- In<sub>2</sub>Fe<sub>2</sub>CSe (P4mm): revTPSS DOS within ~0.2 eV of E<sub>F</sub> 0.490 states/eV per atom
- Nb4VC5 (R-3m), at 4 GPa: DFT (PBEsol) DOS within ~0.2 eV of E<sub>F</sub> 0.416 states/eV per atom
- ZrTaGe2 (Pmmm): DFT (PBE) DOS within ~0.2 eV of E<sub>F</sub> 0.517 states/eV per atom, Fermi velocity averaged over the Fermi surface 5.771 10⁵ m/s
- CsCl-type MgAu: DFT (PBE) DOS within ~0.2 eV of E<sub>F</sub> 0.289 states/eV per atom, Fermi velocity averaged over the Fermi surface 13.36 10⁵ m/s
- TiRu<sub>2</sub>Ag (Fm-3m): DFT (PBE) DOS within ~0.2 eV of E<sub>F</sub> 1.034 states/eV per atom, Fermi velocity averaged over the Fermi surface 3.094 10⁵ m/s
- Mn<sub>3</sub>ISn<sub>2</sub>N (R3m): DFT (PBEsol) DOS within ~0.2 eV of E<sub>F</sub> 0.551 states/eV per atom, spin polarization around the Fermi energy -50.22 %, maximum local spin moment 1.757 μB
- Ni<sub>3</sub>Au (Fm-3m): r2SCAN+rVV10 DOS within ~0.2 eV of E<sub>F</sub> 1.038 states/eV per atom, Fermi velocity averaged over the Fermi surface 3.087 10⁵ m/s, spin polarization around the Fermi energy -69.17 %, maximum local spin moment 0.716 μB
- PbSiSb<sub>2</sub> (R3m): DFT (PBEsol) DOS within ~0.2 eV of E<sub>F</sub> 0.413 states/eV per atom, Fermi velocity averaged over the Fermi surface 6.496 10⁵ m/s